Computed values

HSE06 on r²SCAN geometries gives V-substituted InGaZnO₄ (R3m, 11.1% of the In sublattice, 1.4×10²¹ cm⁻³) (crystal with Ga and Zn in separate layers, periodic array of neutral dopants, at the undoped r2SCAN lattice, site symmetry m, no spin-orbit coupling) (remark: not checked against measurements; another form is close in energy, and other methods may prefer it; the relaxation didn't fully converge) a theoretical majority-spin in-gap impurity band centroid above the valence band edge of 1.05 eV, a theoretical energy of the in-gap impurity band bottom in the majority-spin channel with respect to the valence band edge of 0.96 eV, a theoretical height of the majority-spin in-gap dopant band top above the VB edge of 1.13 eV, a fractional occupation of the majority-spin impurity band in the band gap of 100 %, a projection of the spin-up (majority) in-gap impurity band onto the V atom of 81 % and a percentage of the dopant-induced majority-spin band in the gap residing on the atoms next to vanadium of 10 %.

TASK on r²SCAN geometries predicts that cubic ZnS (F-43m) with a 1.56% Ga fraction on the Zn sublattice (4.0×10²⁰ cm⁻³) (periodic array of neutral dopants, at the undoped r2SCAN lattice, no spin-orbit coupling) (remark: not checked against measurements) has a theoretical majority-spin in-gap impurity band centroid above the valence band edge of 2.88 eV, a theoretical energy of the in-gap impurity band bottom in the majority-spin channel with respect to the valence band edge of 2.75 eV, a theoretical height of the majority-spin in-gap dopant band top above the VB edge of 2.91 eV, a fractional occupation of the majority-spin impurity band in the band gap of 100 %, a projection of the spin-up (majority) in-gap impurity band onto the Ga atom of 41 % and a percentage of the dopant-induced majority-spin band in the gap residing on the atoms next to gallium of 47 %.